First-principles data

When beta-potassium sulphate is calculated with DFT-r2SCAN, the elastic constant C11 is 63.2 GPa, the elastic constant C12 is 23.6 GPa, the elastic constant C13 is 21.9 GPa, the elastic constant C22 is 56.9 GPa, the elastic constant C23 is 19.8 GPa and the elastic constant C33 is 60.6 GPa.

We ran DFT-r2SCAN on Nb2O5 (P1) and found that its elastic constant C11 is 276 GPa, its elastic constant C12 is 114 GPa, its elastic constant C13 is 90.9 GPa, its elastic constant C22 is 316 GPa, its elastic constant C23 is 49.8 GPa and its elastic constant C33 is 318 GPa.

We ran r²SCAN+rVV10 on C15H9N3O2 (P-1) and found that its elastic constant C24 is 1.9 GPa, its elastic constant C25 is -1.1 GPa, its elastic constant C26 is -3.4 GPa, its elastic constant C34 is 1.1 GPa, its elastic constant C35 is -4.2 GPa and its elastic constant C36 is -1.9 GPa.

When Ni₃PtAl₄ (P4/mmm) is calculated with DFT-r2SCAN, the elastic constant C11 is 216 GPa, the elastic constant C12 is 161 GPa, the elastic constant C13 is 169 GPa, the elastic constant C33 is 222 GPa, the elastic constant C44 is 120 GPa and the elastic constant C66 is 119 GPa.

When Sr₃CaNi₂W₂O₁₂ (P1) is calculated with r²SCAN+U, the elastic constant C45 is -1.6 GPa, the elastic constant C46 is 0.3 GPa and the elastic constant C56 is 1.5 GPa.

We ran DFT-r2SCAN on Sr2Ni3IrSn4 (P-4m2) and found that its elastic constant C11 is 142 GPa, its elastic constant C12 is 46.9 GPa, its elastic constant C13 is 71.2 GPa, its elastic constant C33 is 127 GPa, its elastic constant C44 is 35.5 GPa and its elastic constant C66 is 33.6 GPa.

We ran DFT-r2SCAN on MoPt (P4/mmm) and found that its elastic constant C11 is 588 GPa, its elastic constant C12 is 67.2 GPa, its elastic constant C13 is 192 GPa, its elastic constant C33 is 484 GPa, its elastic constant C44 is 202 GPa and its elastic constant C66 is 71.4 GPa.

We ran DFT-r2SCAN on Os₄Al₁₃ (C2/m) and found that its elastic constant C46 is -14.5 GPa.